When the elementary step WO₂Br* + * → WOBr* + O* on W(110) is calculated with rev-vdW-DF2, the tungsten-oxygen distance in the activated complex (bond being broken) is 3.10 Å, the imaginary frequency of the transition state (magnitude, rigid slab) is 163 1/cm, the net Bader charge of the adsorbate at the transition state is -1.66 e and the zero-point energy contribution to the forward activation barrier is -0.01 eV.